Computed values

With r²SCAN, we obtain for a Ga atom (bonded to 5 O; 3.80 Å from the defect) at an O vacancy (charge 0; the missing O was bonded to 1 In and 3 Ga; nearest metals Ga at 1.5 Å, Ga at 2.0 Å, Ga at 2.4 Å, In at 2.5 Å and Ga at 3.2 Å) in non-crystalline In–Ga–Zn oxide with [In]:[Ga]:[Zn] = 1:4:1 (remark: such values missed their lab check; a learned potential made the glass) a quadrupole coupling C_Q of ⁷¹Ga of 28.4 MHz and a field-gradient asymmetry η of 0.26. With HSE06 on r2SCAN geometries, we obtain for a Ga atom (bonded to 5 O; 3.50 Å from the defect) at an O vacancy holding one H (charge +1; as H on metal; the missing O was bonded to 2 In and 2 Ga; nearest metals Ga at 1.9 Å, In at 2.1 Å, In at 2.3 Å, Ga at 2.5 Å and Ga at 3.7 Å) in amorphous In-Ga mixed oxide with a molar In-to-Ga ratio of 1:2 (remark: such values missed their lab check; a learned potential made the glass; the structure isn't a minimum in HSE06) a quadrupole coupling C_Q of ⁷¹Ga of -16.6 MHz. With r²SCAN, we obtain for a Ga atom (bonded to 5 O; to 4 O without the defect; 3.38 Å from the defect) at an O vacancy with one H 2.2 Å away (charge -1; as H on metal; the missing O was bonded to 1 Ga and 3 Zn; the metals nearest to the vacant site are Zn at 1.5 Å, Zn at 1.9 Å, Zn at 2.1 Å, Ga at 2.3 Å and Ga at 3.4 Å) in amorphous Ga-Zn mixed oxide with a molar Ga-to-Zn ratio of 1:1 (remark: such values missed their lab check; a learned potential made the glass; the structure isn't a minimum in HSE06; metals trap two of the electrons) a quadrupole coupling C_Q of ⁷¹Ga of -16.1 MHz and a field-gradient asymmetry η of 0.74. With LAK on r2SCAN geometries, we obtain for a Ga atom (bonded to 5 O; 3.39 Å from the defect) at interstitial H (charge -1; as a hydroxyl; nearest metals Ga at 2.3 Å, Ga at 2.6 Å, In at 2.7 Å, Ga at 2.8 Å and Ga at 3.1 Å) in amorphous In-Ga mixed oxide with a molar In-to-Ga ratio of 1:5 (remark: such values missed their lab check; a learned potential made the glass; metals trap two of the electrons, and in HSE06 such forms are almost never as stable as charge +1) a quadrupole coupling C_Q of ⁷¹Ga of 12.5 MHz. Calculations on a Ga atom (bonded to 4 O at 1.84 to 1.89 Å) in amorphous In-Ga mixed oxide with a molar In-to-Ga ratio of 2:1 (non-defective cell, melt-quench realization 8) with HSE06 on r2SCAN geometries (remark: such values missed their lab check; a learned potential made the glass) yield a quadrupole coupling C_Q of ⁷¹Ga of -14.4 MHz. Calculations on a Ga atom (bonded to 5 O at 1.89 to 2.08 Å) in amorphous Ga2O3 (defect-free, quenched sample 5) with r²SCAN (remark: such values missed their lab check; a learned potential made the glass) yield a quadrupole coupling C_Q of ⁷¹Ga of -16.6 MHz and a field-gradient asymmetry η of 0.09. With LAK on r2SCAN geometries, we obtain for a Ga atom (bonded to 4 O; 3.51 Å from the defect) at an O vacancy holding two H (charge 0; as two H on metals; the missing O was bonded to 2 In and 1 Ga; nearest metals Ga at 1.8 Å, In at 2.1 Å, In at 2.5 Å, Ga at 3.0 Å and Zn at 3.0 Å) in non-crystalline In–Ga–Zn oxide with [In]:[Ga]:[Zn] = 2:3:1 (remark: such values missed their lab check; a learned potential made the glass; the sign means little, as η is near 1) a quadrupole coupling C_Q of ⁷¹Ga of 12.8 MHz. Calculations on a Ga atom (bonded to 4 O; 2.26 Å from the defect) at an O vacancy holding two H (charge 0; as two H on metals; the missing O was bonded to 2 Ga and 1 Zn; nearest metals Ga at 2.0 Å, Zn at 2.0 Å, Ga at 2.3 Å, Ga at 3.2 Å and Ga at 3.2 Å) in amorphous Ga-Zn mixed oxide with a molar Ga-to-Zn ratio of 2:1 with LAK on r2SCAN geometries (remark: such values missed their lab check; a learned potential made the glass) yield a quadrupole coupling C_Q of ⁷¹Ga of 31.7 MHz.